DFT results

Formula & Space group & Functional & Result \\
\hline
BaCaCu₂P₂ & P-3m1 & r2SCAN & field gradient Vzz (P) -1.99 ×10²¹ V/m²; field gradient's asymmetry (P) 0.00 \\
Yb2ScTaO6 & P21/c & r2SCAN & field gradient Vzz (Sc) -0.91 ×10²¹ V/m²; field gradient's asymmetry (Sc) 0.54; quadrupole coupling size (Sc) 4.83 MHz; highest NQR line (Sc) 1.00 MHz; field gradient Vzz (Ta) -7.42 ×10²¹ V/m²; field gradient's asymmetry (Ta) 0.38 \\
C₁₃H₁₅CuN₃O₅ & Pc & r²SCAN+rVV10 & field gradient Vzz (Cu) -10.6 ×10²¹ V/m²; field gradient's asymmetry (Cu) 0.21; quadrupole coupling size (Cu) 56.7 MHz; highest NQR line (Cu) 28.5 MHz \\
PbCrO(BO3) & Pnma & r²SCAN+U & field gradient Vzz (B) 2.50 ×10²¹ V/m²; field gradient's asymmetry (B) 0.01; quadrupole coupling size (B) 2.46 MHz; highest NQR line (B) 1.23 MHz \\
Ba₅Ru₂O₁₀ & P6₃/mmc & r2SCAN & field gradient Vzz (Ru) -1.78 ×10²¹ V/m²; field gradient's asymmetry (Ru) 0.04; quadrupole coupling size (Ru) 19.8 MHz; highest NQR line (Ru) 5.93 MHz \\
RbAcSiTe₄ & P2₁/m & r²SCAN+rVV10 & field gradient Vzz (Si) 0.67 ×10²¹ V/m²; field gradient's asymmetry (Si) 0.73 \\
CsAcZnSe₃ & Cmcm & r²SCAN+rVV10 & field gradient Vzz (Cs) -2.12 ×10²¹ V/m²; field gradient's asymmetry (Cs) 0.45; quadrupole coupling size (Cs) 0.176 MHz; highest NQR line (Cs) 0.037 MHz; field gradient Vzz (Zn) -5.47 ×10²¹ V/m²; field gradient's asymmetry (Zn) 0.13 \\
Tl2UBr6 & P-1 & r²SCAN+rVV10 & field gradient Vzz (Tl) -3.86 ×10²¹ V/m²; field gradient's asymmetry (Tl) 0.62 \\
InCrS₃ & P2₁/m & r²SCAN+rVV10 & field gradient Vzz (In) 21.6 ×10²¹ V/m²; field gradient's asymmetry (In) 0.39; quadrupole coupling size (In) 403 MHz; highest NQR line (In) 66.4 MHz; field gradient Vzz (Cr) 0.68 ×10²¹ V/m²; field gradient's asymmetry (Cr) 0.94 \\
Rb2SrI2Cl2 & I4/mmm & r²SCAN+rVV10 & field gradient Vzz (Cl) -1.12 ×10²¹ V/m²; field gradient's asymmetry (Cl) 0.17; quadrupole coupling size (Cl) 2.20 MHz; highest NQR line (Cl) 1.11 MHz \\
K₂AgBiF₆ & P2₁/c & r2SCAN & field gradient Vzz (Bi) 4.21 ×10²¹ V/m²; field gradient's asymmetry (Bi) 0.21; quadrupole coupling size (Bi) 42.9 MHz; highest NQR line (Bi) 7.13 MHz \\
CsRb₂InAs₂ & Ibam & r²SCAN+rVV10 & field gradient Vzz (As) -16.0 ×10²¹ V/m²; field gradient's asymmetry (As) 0.21; quadrupole coupling size (As) 120 MHz; highest NQR line (As) 60.4 MHz \\